Computed values

| compound | space group | system | method | atomic volume [Å^3/atom] |
|---|---|---|---|---|
| MgNi | P4/mmm | - | HSEsol | 13.3 |
| orthorhombic SnGe$_2$Si$_5$ | Pmm2 | - | optB88-vdW | 23.6 |
| MgTlF$_3$ fluoroperovskite | - | at 2 GPa | PBEsol | 13.2 |
| orthorhombic TaMo | Amm2 | - | EAM (force field) | 16.7 |
| tetragonal In$_4$N$_2$PAs | I$\bar{4}$2m | - | optB88-vdW | 21.4 |
| hexagonal BaCu$_2$ | P6/mmm | - | LDA | 22.5 |
| Ba2LuPO6 | Fm-3m | - | MACE-MPA-0 (machine-learned potential) | 12.8 |
| rhombohedral In$_5$As$_2$Sb$_3$ | R3m | - | HSE06 | 32.4 |
| rhombohedral Mg$_2$NiAg$_3$ | R$\bar{3}$m | - | TM | 17.3 |
| FeCo4Ge3 | P4/mmm | - | HSEsol | 11.7 |
| Y2CuGa | Fm-3m | - | OFR2 | 21.4 |
| tetragonal TiIrRhAl$_6$ | P4mm | - | PBEsol | 17.4 |